ScRuSi2 [No. 62]; DFT (r2SCAN); elastic constant C11 285 GPa; elastic constant C12 76.9 GPa; elastic constant C13 50.0 GPa; elastic constant C22 223 GPa; elastic constant C23 94.5 GPa; elastic constant C33 282 GPa
LaNi3PdGa [No. 10]; DFT (r2SCAN); elastic constant C44 51.5 GPa; elastic constant C55 50.0 GPa; elastic constant C66 65.8 GPa; elastic constant C15 -3.6 GPa; elastic constant C25 -1.2 GPa; elastic constant C35 4.0 GPa
SrNb2O6 [P-31m]; DFT (r2SCAN); elastic constant C11 240 GPa; elastic constant C12 132 GPa; elastic constant C13 53.9 GPa; elastic constant C33 98.9 GPa; elastic constant C44 37.5 GPa; elastic constant C15 18.3 GPa
dicobalt silicide [No. 62]; DFT (r2SCAN); elastic constant C11 354 GPa; elastic constant C12 142 GPa; elastic constant C13 145 GPa; elastic constant C22 426 GPa; elastic constant C23 193 GPa; elastic constant C33 410 GPa
Ca3Au4Sn [No. 166]; DFT (r2SCAN); elastic constant C11 88.4 GPa; elastic constant C12 52.7 GPa; elastic constant C13 43.5 GPa; elastic constant C33 98.2 GPa; elastic constant C44 11.4 GPa; elastic constant C14 0.4 GPa
AgBiP2S6 [No. 2]; r²SCAN+rVV10; elastic constant C24 -7.0 GPa; elastic constant C25 0.5 GPa; elastic constant C26 -4.2 GPa; elastic constant C34 -10.4 GPa; elastic constant C35 -5.2 GPa; elastic constant C36 -2.5 GPa
zirconium(IV) fluoride [No. 15]; DFT (r2SCAN); elastic constant C11 279 GPa; elastic constant C12 99.0 GPa; elastic constant C13 74.1 GPa; elastic constant C22 249 GPa; elastic constant C23 110 GPa; elastic constant C33 209 GPa
C10H8CoN2O6V2 [No. 2]; r²SCAN+rVV10; elastic constant C24 5.2 GPa; elastic constant C25 2.7 GPa; elastic constant C26 -6.1 GPa; elastic constant C34 4.7 GPa; elastic constant C35 -40.8 GPa; elastic constant C36 -0.9 GPa
Ba2Ca3Al5Sn [No. 187]; DFT (r2SCAN); elastic constant C11 77.5 GPa; elastic constant C12 27.2 GPa; elastic constant C13 20.9 GPa; elastic constant C33 63.0 GPa; elastic constant C44 28.7 GPa
Ca4As2S [I-42d]; DFT (r2SCAN); elastic constant C11 105 GPa; elastic constant C12 22.3 GPa; elastic constant C13 20.0 GPa; elastic constant C33 91.7 GPa; elastic constant C44 23.3 GPa; elastic constant C66 24.6 GPa
(ClO2)RuF6 [No. 13]; r²SCAN+rVV10; elastic constant C44 10.0 GPa; elastic constant C55 8.5 GPa; elastic constant C66 7.2 GPa; elastic constant C15 3.6 GPa; elastic constant C25 2.1 GPa; elastic constant C35 -1.3 GPa
YCo [No. 166]; r²SCAN+rVV10; elastic constant C11 121 GPa; elastic constant C12 56.6 GPa; elastic constant C13 27.9 GPa; elastic constant C33 102 GPa; elastic constant C44 20.0 GPa; elastic constant C14 9.0 GPa
L12 Pt3Pb [No. 221]; DFT (r2SCAN); elastic constant C11 237 GPa; elastic constant C12 170 GPa; elastic constant C44 58.3 GPa
CH3CeO7S [No. 78]; r²SCAN+U; elastic constant C11 76.8 GPa; elastic constant C12 3.0 GPa; elastic constant C13 20.1 GPa; elastic constant C33 78.3 GPa; elastic constant C44 24.6 GPa; elastic constant C66 11.5 GPa
Ba2Mn2Sb2O [No. 194]; r²SCAN+rVV10; elastic constant C11 89.8 GPa; elastic constant C12 39.1 GPa; elastic constant C13 28.3 GPa; elastic constant C33 76.3 GPa; elastic constant C44 37.8 GPa
Na2Cu(C5O5)2·6H2O [No. 2]; r²SCAN+rVV10; elastic constant C24 -0.6 GPa; elastic constant C25 -2.9 GPa; elastic constant C26 8.0 GPa; elastic constant C34 -2.3 GPa; elastic constant C35 0.7 GPa; elastic constant C36 1.4 GPa
NaClO2 [No. 15]; DFT (r2SCAN); elastic constant C46 -3.7 GPa
Ba2Ni3F10 [No. 12]; r²SCAN+U; elastic constant C44 41.1 GPa; elastic constant C55 29.7 GPa; elastic constant C66 40.1 GPa; elastic constant C15 -1.5 GPa; elastic constant C25 3.5 GPa; elastic constant C35 10.1 GPa
CeThS4 [No. 123]; DFT (r2SCAN); elastic constant C11 123 GPa; elastic constant C12 87.2 GPa; elastic constant C13 51.5 GPa; elastic constant C33 159 GPa; elastic constant C44 17.1 GPa; elastic constant C66 53.8 GPa
Ti2CoIn [C2/m]; DFT (r2SCAN); elastic constant C46 -15.8 GPa
KH4F5 [I41/a]; DFT (r2SCAN); elastic constant C11 21.4 GPa; elastic constant C12 12.1 GPa; elastic constant C13 10.4 GPa; elastic constant C33 21.0 GPa; elastic constant C44 7.8 GPa; elastic constant C66 9.2 GPa
Ba4InSn3 [Pmm2]; DFT (r2SCAN); elastic constant C44 12.9 GPa; elastic constant C55 13.2 GPa; elastic constant C66 28.7 GPa
Zr4Co2AsP [No. 6]; DFT (r2SCAN); elastic constant C46 6.5 GPa
CaMg4Au5 [No. 123]; DFT (r2SCAN); elastic constant C11 97.9 GPa; elastic constant C12 72.4 GPa; elastic constant C13 73.5 GPa; elastic constant C33 117 GPa; elastic constant C44 44.5 GPa; elastic constant C66 50.5 GPa